Calculated properties

| Formula | Symmetry | System | observed | Theory | Remark | Result |
|---|---|---|---|---|---|---|
| MgS | P63mc | (10-10) surface, 3.5 Å film | - | DFT-r2SCAN | - | calculated direct gap Eg,dir 1.584 eV |
| Al2AsGa4P5 | P1, No. 1 | - | - | GFN1-xTB (tight binding) | - | E_mix (ref. Ga6AsP5 and Al6AsP5, both R3) -40.23 meV per atom |
| AlGa5PSb5 | P1, No. 1 | neutral Li interstitial, 24-atom cell, from the pure elements | - | MS-B86bl | doubtful: it includes the strain energy of another functional's geometry | defect formation enthalpy ΔHf -0.2 eV |
| (010) Ag2HgS3SnTe surface | Cm, No. 8 | 8.2 Å film | - | DFT-HSE06 | - | ⟨dNN⟩ 2.448 Å; slab thickness between the outermost nuclei 8.240 Å; closest atom–atom distance 2.337 Å |
| ZnTiN2 (zinc titanium nitride) | I-42d, No. 122 | neutral Zn-on-N antisite defect, 40-atom cell, from the pure elements | - | r2SCAN+D3(BJ)-ATM | - | defect formation enthalpy ΔHf 6.2 eV |
| ordered Cs0.5K0.25Rb0.25Mg0.5Cd0.5Sb | Fmm2, No. 42 | - | - | BEEF-vdW | - | mean atomic volume 37 Å³ per atom |
| BaPd3Ga4 | P4/mmm | - | - | DFT-HSE06 | - | density of states N(E) averaged over approximately EF ± 0.4 eV 0.363 states/eV per atom |
| (10-10) β-CoHO2 surface | - | 6.6 Å film | - | DFT-PBEsol | - | WF 5.1 eV |
| (010) AsCa2NZn surface | P21/m, No. 11 | 7.6 Å film | - | N12 | - | conduction band minimum below the vacuum level 2.5 eV |
| (11-20) As2La3S surface | P-3m1, No. 164 | 12.8 Å film | - | optPBE-vdW | doubtful: it includes the strain energy of another functional's geometry | surface energy γ 1.2 J m⁻² |
| CdNbO6Ta | Cm, No. 8 | - | - | DFT-r2SCAN | - | Ta–neighbour distance averaged over the 6 closest atoms 2.019 Å; Nb–neighbour distance averaged over the 6 closest atoms 2.025 Å |
| Ti6AuGa5 | Immm | (001) surface, 5.9 Å film | - | DFT-PBEsol | - | density of states N(E) averaged over approximately EF ± 0.2 eV 1.318 states/eV per atom |
| PtNi3 | R-3m | - | Ni0.75Pt0.25 (alloy): saturation moment per atom = 0.44 μB | HISS | - | magnetization M 0.8 μB/atom |
| Cd3ZnS4 | R3m | neutral Zn interstitial, 32-atom cell, from the pure elements | - | DFT-PBEsol | - | defect formation enthalpy ΔHf 2.5 eV |
| (110) Ag4Al3Cu surface | P2/m, No. 10 | 9.8 Å film | - | DFT-r2SCAN | - | surface energy γ 0.9 J m⁻² |
| ordered Zr0.75Ti0.25Se0.25Te1.75 | P3m1, No. 156 | neutral Se-on-Te antisite defect (site 7 of 7), 36-atom cell | - | rev-vdW-DF2 | - | density of states N(E) averaged over approximately EF ± 0.4 eV 0.459 states/eV per atom |
| Hf3TaMn4 | P4/mmm | (110) surface, 6.6 Å film | - | DFT-PBEsol | - | surface energy γ 2.5 J m⁻² |
| (110) Ru3Ti5 surface | P4/mmm, No. 123 | 6.5 Å film | - | HISS | - | density of states N(E) averaged over approximately EF ± 0.2 eV 0.496 states/eV per atom |
| NaRhS2 | P-3m1, No. 164 | - | - | HSE12s | - | calculated band gap Eg 2.4 eV |
| AuCuIn2Te4 | I-42m | Pb substituting for Au, 1 in 5 | - | DFT-r2SCAN | - | a 6.424 Å; c-axis lattice parameter 12.68 Å; average of the 4 shortest interatomic distances from the doping site 3.117 Å; volume change per atom 2.792 % |
| O14PbSrTi6 | Pm, No. 6 | - | - | evGW0@PBEsol | - | 50th-percentile optical transition energy 9.197 eV |
| Ba4PdZn3 | Pmm2 | neutral Zn vacancy (site 2 of 3), 32-atom cell | - | DFT-HSE06 | - | density of states N(E) averaged over approximately EF ± 0.4 eV 0.729 states/eV per atom |
| Mg2Rh2Sr | P4/mbm, No. 127 | - | - | PET-MAD-S 1.6 (machine-learned potential) | without LO-TO splitting | maximum zone-center phonon frequency (no LO-TO splitting) 279 cm-1 |
| (110) Mg4Pt5Ti surface | P4/mmm, No. 123 | 6.2 Å film | - | DFT-HSE06 | doubtful: it includes the strain energy of another functional's geometry | surface energy γ 1.5 J m⁻² |